First-principles data

beta-gallium selenide, 2D form, 1L
functional: rev-vdW-DF2
ionization potential (IP): 6.02 eV
observed: GaSe (phase not stated): ionisation energy 5.4 eV

AlBSb2(11-20) slab (R3m, No. 160), 8.0 Å slab
functional: r²SCAN+rVV10
ionization potential (IP): 4.97 eV